DFT results

When MoNiB (P2_1/m) is calculated with r²SCAN, the mean Bader charge on molybdenum atoms is 0.91 e, the mean Bader charge on nickel atoms is -0.16 e and the mean Bader charge on boron atoms is -0.74 e. We ran r²SCAN+rVV10 on Ca6AuSb2 (P-62m) and found that its mean Bader charge on calcium atoms is 1.31 e, its mean Bader charge on gold atoms is -3.34 e and its mean Bader charge on antimony atoms is -2.26 e. When SrLaAu2Ge2 (Imm2) is calculated with r²SCAN, the mean Bader charge on strontium atoms is 1.45 e, the mean Bader charge on lanthanum atoms is 1.66 e, the mean Bader charge on gold atoms is -1.06 e and the mean Bader charge on germanium atoms is -0.49 e. We ran r²SCAN on Ba5Ga2Sn5 (C2/m) and found that its mean Bader charge on barium atoms is 1.22 e, its mean Bader charge on gallium atoms is -0.47 e and its mean Bader charge on tin atoms is -1.03 e. When Sr2GeSbTe5 (Cmc2_1) is calculated with r²SCAN+rVV10, the mean Bader charge on strontium atoms is 1.50 e, the mean Bader charge on germanium atoms is 0.37 e, the mean Bader charge on antimony atoms is 0.65 e and the mean Bader charge on tellurium atoms is -0.80 e. When HfZnIn (P-6m2) is calculated with r²SCAN, the mean Bader charge on hafnium atoms is 1.13 e, the mean Bader charge on zinc atoms is -0.48 e and the mean Bader charge on indium atoms is -0.65 e. We ran r²SCAN on WNiPt3 (C2/c) and found that its mean Bader charge on tungsten atoms is 1.32 e, its mean Bader charge on nickel atoms is 0.20 e and its mean Bader charge on platinum atoms is -0.50 e. We ran r²SCAN+rVV10 on epsilon-InSe and found that its mean Bader charge on indium atoms is 0.76 e and its mean Bader charge on selenium atoms is -0.76 e. When CrTi4Se8 (C2/m) is calculated with r²SCAN, the mean Bader charge on chromium atoms is 1.15 e, the mean Bader charge on titanium atoms is 1.66 e and the mean Bader charge on selenium atoms is -0.97 e. When CsSrBiBr6 (P312) is calculated with r²SCAN+rVV10, the mean Bader charge on cesium atoms is 0.87 e, the mean Bader charge on strontium atoms is 1.59 e, the mean Bader charge on bismuth atoms is 1.55 e and the mean Bader charge on bromine atoms is -0.67 e. We ran r²SCAN on pyrite-type NiAs2 and found that its mean Bader charge on nickel atoms is 0.10 e and its mean Bader charge on arsenic atoms is -0.05 e. When BaRh4As12 (Im-3) is calculated with r²SCAN, the mean Bader charge on barium atoms is 1.32 e, the mean Bader charge on rhodium atoms is -0.18 e and the mean Bader charge on arsenic atoms is -0.05 e. When C22H16Cd2N6O8 (P-1) is calculated with r²SCAN+rVV10, the mean Bader charge on cadmium atoms is 1.38 e, the mean Bader charge on carbon atoms is 0.62 e, the mean Bader charge on oxygen atoms is -1.25 e, the mean Bader charge on nitrogen atoms is -1.28 e and the mean Bader charge on hydrogen atoms is 0.08 e. We ran r²SCAN+rVV10 on K3BiAs6Se12 (P-3) and found that its mean Bader charge on potassium atoms is 0.83 e, its mean Bader charge on bismuth atoms is 1.12 e, its mean Bader charge on arsenic atoms is 0.51 e and its mean Bader charge on selenium atoms is -0.56 e. We ran r²SCAN on Zr4BS3 (Cmmm) and found that its mean Bader charge on zirconium atoms is 1.66 e, its mean Bader charge on boron atoms is -2.19 e and its mean Bader charge on sulfur atoms is -1.49 e. When BaSr8 (C2/m) is calculated with r²SCAN, the mean Bader charge on barium atoms is 0.34 e and the mean Bader charge on strontium atoms is -0.04 e.